Computed values

[DFT-PBE] CsNbRh5As2 (space group P4/mmm), (001) surface: work function Φ = 1.17 eV
[r²SCAN+rVV10] tetragonal Th2Ni2In (space group #127), (2 0 1) surface, ISPIN = 1: work function Φ = 3.39 eV
[DFT (r2SCAN)] SrPt3P (space group P4/nmm), (201) surface: work function Φ = 4.17 eV
[DFT-PBE] IrBe (space group Cmcm), (021) surface: work function Φ = 4.64 eV
[DFT (r2SCAN)] ε-Ag3Sn (space group Pmmn), (201) surface: work function Φ = 4.34 eV
[DFT-PBE] trigonal V5Pt (space group #164), (01-12) surface: work function Φ = 4.68 eV
[r²SCAN+rVV10] LiTh4Sb2Te3 (space group P-3m1), (0001) surface: work function Φ = 2.63 eV
[DFT-PBE] rock-salt cerium monotelluride, (3 1 1) surface: work function Φ = 3.39 eV
[DFT-PBE] hexagonal La2Ac (space group #191), (10-11) surface: work function Φ = 2.89 eV
[DFT (r2SCAN)] rhombohedral BaTh3Cu2Ge4 (space group #166), (0001) surface: work function Φ = 1.50 eV
[DFT (r2SCAN)] rhombohedral Pd3Te2 (space group #155), (10-11) surface: work function Φ = 4.72 eV
[DFT (r2SCAN)] orthorhombic OsIr (space group #51), (0 0 1) surface: work function Φ = 5.36 eV
[DFT (r2SCAN)] tetragonal Nb4N3, (1 0 0) surface: work function Φ = 3.10 eV
[r²SCAN+rVV10] trigonal Pt2Ga3 (space group #164), (10-10) surface: work function Φ = 4.60 eV
[DFT (r2SCAN)] LiRh (space group P-6m2), (0001) surface: work function Φ = 2.35 eV
[r²SCAN+rVV10] Ca3La8N9H2 (space group C2/m), (100) surface: work function Φ = 1.79 eV